Calculated properties

zinc-blende BN, H_N, charge +1, 1 unpaired electron by DFT (PBEsol) (remark: from a small supercell, whose images affect the defect strongly) => d(H–B) to the closest B atom 1.25 angstrom, radial force constant of the shortest H–B pair 10.6 eV/Å², 2nd to 3rd shortest H–B interatomic distance 1.94 angstrom, bond-stretching force constant between hydrogen and each of its 2nd to 3rd closest boron atoms -0.7 eV/Å², interatomic distance r(H–B) to the 4th closest B atom 1.94 angstrom, H–B stretching force constant for the 4th nearest B atom -0.1 eV/Å²
cubic BP, H_P, neutral, H relaxed off the site by r2SCAN meta-GGA => shortest H–B distance among the neighbors of H and of its initial site 1.18 angstrom, H–B stretching force constant for the nearest B among the neighbors of H and of its initial site 22.4 eV/Å², d(H–P) for the 3 closest P neighboring H or its starting site 2.54 angstrom, longitudinal force constant between H and each of the 3 nearest P atoms neighboring it or its starting site 1.3 eV/Å², H–B distance for the 2nd to 4th nearest B atoms among the neighbors of H and of its initial site 2.58 angstrom, radial force constant for the 2nd to 4th shortest H–B contacts (counting B atoms neighbouring H or its unrelaxed site) 0.5 eV/Å²